Computed values

When AgLa3SiSe7 (P63) (temperature: 300, mass of: Ag, mass: 63.5) is calculated with Boltzmann equation in r2SCAN+rVV10, with Ag's mass set to 63.5, the Tr(κ_ph)/3 at T = 300 K from the phonon Boltzmann equation at the r2SCAN level, with one atomic species assigned a different mass is 1.75 W/(m·K), the largest principal value of the r2SCAN BTE lattice thermal conductivity tensor at 300 K with the mass of one element artificially altered is 2.35 W/(m·K), the κ_lat along the lowest-conductivity axis (T = 300 K, BTE, r²SCAN, mass of one atomic species changed) is 1.45 W/(m·K), the κ_lat anisotropy ratio (max/min) at 300 K from the r2SCAN phonon BTE with mass substitution on a single element is 1.62, the r2SCAN BTE isotope-pure κ_ph at T = 300 K, averaged over directions, with one element assigned a different mass is 1.78 W/(m·K) and the mean relative phonon linewidth at 300 K (BTE, r2SCAN, one element's mass changed) is 1.6 %.
When ScRbS2 (R-3m) (temperature: 300, mass of: Rb, mass: 23.0) is calculated with Boltzmann equation in r2SCAN, with Rb's mass set to 23, the Tr(κ_ph)/3 at T = 300 K from the phonon Boltzmann equation at the r2SCAN level, with one atomic species assigned a different mass is 6.57 W/(m·K), the largest principal value of the r2SCAN BTE lattice thermal conductivity tensor at 300 K with the mass of one element artificially altered is 7.65 W/(m·K), the κ_lat along the lowest-conductivity axis (T = 300 K, BTE, r²SCAN, mass of one atomic species changed) is 4.42 W/(m·K), the κ_lat anisotropy ratio (max/min) at 300 K from the r2SCAN phonon BTE with mass substitution on a single element is 1.73, the r2SCAN BTE isotope-pure κ_ph at T = 300 K, averaged over directions, with one element assigned a different mass is 6.63 W/(m·K) and the mean relative phonon linewidth at 300 K (BTE, r2SCAN, one element's mass changed) is 1.3 %.